With ωB97X-D3(BJ), we obtain for gaseous IrCl3Br⁻ (triplet, anion of: bromotrichloroiridium) a Hirshfeld charge on the Ir atom of 0.17 e, a Hirshfeld charge on each Cl atom of -0.29 e, a Hirshfeld charge on the Br atom of -0.28 e, a Hirshfeld spin population on the Ir atom of 1.52, a Hirshfeld spin population on each Cl atom of 0.12 and a Hirshfeld spin population on the Br atom of 0.12.

With ωB97X-D3(BJ), we obtain for gaseous Ir(PH3)⁺ (triplet, cation of: (phosphine)iridium) a Hirshfeld charge on the Ir atom of 0.50 e, a Hirshfeld charge on the phosphine ligand of 0.50 e, a Hirshfeld spin population on the Ir atom of 1.95 and a Hirshfeld spin population on the phosphine ligand of 0.05.

With ωB97X-D3(BJ), we obtain for gaseous IrCp(C2H4)(CO) (name: carbonyl(cyclopentadienyl)(ethylene)iridium) a Hirshfeld charge on the Ir atom of 0.13 e, a Hirshfeld charge on the cyclopentadienyl ligand of 0.03 e, a Hirshfeld charge on the ethylene ligand of -0.10 e and a Hirshfeld charge on the carbonyl ligand of -0.06 e.

With ωB97X-D3(BJ), we obtain for gaseous IrMe2 (name: dimethyliridium) a Hirshfeld charge on the Ir atom of 0.16 e, a Hirshfeld charge on each methyl ligand of -0.08 e, a Hirshfeld spin population on the Ir atom of 0.98 and a Hirshfeld spin population on each methyl ligand of 0.01.

Calculations on gaseous Ir(thd)(CO) (name: carbonyl(2,2,6,6-tetramethyl-3,5-heptanedionato)iridium) with ωB97X-D3(BJ) yield a Hirshfeld charge on the Ir atom of 0.11 e, a Hirshfeld charge on the 2,2,6,6-tetramethyl-3,5-heptanedionato ligand of -0.04 e and a Hirshfeld charge on the carbonyl ligand of -0.07 e.

With ωB97X-D3(BJ), we obtain for gaseous IrCl(PF3)2⁺ (doublet, cation of: chlorobis(trifluorophosphine)iridium) a Hirshfeld charge on the Ir atom of 0.26 e, a Hirshfeld charge on the Cl atom of -0.03 e, a least positive Hirshfeld charge on one trifluorophosphine ligand of 0.36 e, a most positive Hirshfeld charge on one trifluorophosphine ligand of 0.42 e, a Hirshfeld spin population on the Ir atom of 0.78 and a Hirshfeld spin population on the Cl atom of 0.17.

Calculations on gaseous IrO2I⁺ (doublet, cation of: iododioxoiridium) with ωB97X-D3(BJ) yield a Hirshfeld charge on the Ir atom of 0.66 e, a Hirshfeld charge on each O atom of -0.10 e, a Hirshfeld charge on the I atom of 0.54 e, a Hirshfeld spin population on the Ir atom of 0.22, a Hirshfeld spin population on each O atom of 0.04 and a Hirshfeld spin population on the I atom of 0.69.

With ωB97X-D3(BJ), we obtain for gaseous IrH(PF3)3⁺ (doublet, cation of: hydridotris(trifluorophosphine)iridium) a Hirshfeld charge on the Ir atom of 0.10 e, a Hirshfeld charge on the H atom of -0.03 e, a least positive Hirshfeld charge on one trifluorophosphine ligand of 0.27 e, a most positive Hirshfeld charge on one trifluorophosphine ligand of 0.33 e, a Hirshfeld spin population on the Ir atom of 0.96 and a Hirshfeld spin population on the H atom of 0.00.

Calculations on gaseous Ir(NH2)2⁺ (triplet, cation of: diamidoiridium) with ωB97X-D3(BJ) (remark: a ground state's spin is unsure) yield a Hirshfeld charge on the Ir atom of 0.66 e, a Hirshfeld charge on each amido ligand of 0.17 e, a Hirshfeld spin population on the Ir atom of 1.58 and a Hirshfeld spin population on each amido ligand of 0.21.

Calculations on gaseous IrCp(NMe3)⁻ (doublet, rearranged, anion of: (cyclopentadienyl)(trimethylamine)iridium) with ωB97X-D3(BJ) yield a Hirshfeld charge on the Ir atom of -0.25 e and a Hirshfeld spin population on the Ir atom of 0.91.

Calculations on gaseous IrBr(CO)2⁺ (doublet, cation of: bromodicarbonyliridium) with ωB97X-D3(BJ) yield a Hirshfeld charge on the Ir atom of 0.42 e, a Hirshfeld charge on the Br atom of 0.11 e, a least positive Hirshfeld charge on one carbonyl ligand of 0.23 e, a most positive Hirshfeld charge on one carbonyl ligand of 0.24 e, a Hirshfeld spin population on the Ir atom of 0.69 and a Hirshfeld spin population on the Br atom of 0.27.

With ωB97X-D3(BJ), we obtain for gaseous IrFCl⁺ (quintet, cation of: chlorofluoroiridium) a Hirshfeld charge on the Ir atom of 0.96 e, a Hirshfeld charge on the F atom of -0.12 e, a Hirshfeld charge on the Cl atom of 0.16 e, a Hirshfeld spin population on the Ir atom of 3.13, a Hirshfeld spin population on the F atom of 0.32 and a Hirshfeld spin population on the Cl atom of 0.56.

With ωB97X-D3(BJ), we obtain for gaseous Ir(MeCp)2 (name: bis(methylcyclopentadienyl)iridium) a Hirshfeld charge on the Ir atom of 0.12 e, a least positive Hirshfeld charge on one methylcyclopentadienyl ligand of -0.06 e, a most positive Hirshfeld charge on one methylcyclopentadienyl ligand of -0.05 e, a Hirshfeld spin population on the Ir atom of 0.57, a lowest Hirshfeld spin population on one methylcyclopentadienyl ligand of 0.19 and a highest Hirshfeld spin population on one methylcyclopentadienyl ligand of 0.25.